First-principles data

Crystal  Symmetry  Method  Modulus of rigidity (G) [GPa]  Young's modulus [GPa]
Tl2Te  R-3m  r²SCAN+rVV10  7  18